DFT results

PBEsol predicts that CoFePt (No. 156) has a DOS near EF (about ±0.2 eV) of 1.179 states/eV per atom, a ⟨vF⟩ of 2.733 10⁵ m/s, a spin polarisation of the electronic states near the Fermi level of -65.31 %, a largest single-site spin moment (m_max) of 2.697 Bohr magnetons, a directionally averaged bare plasma frequency of 6.059 eV and a ħω_p,ab of 6.489 eV.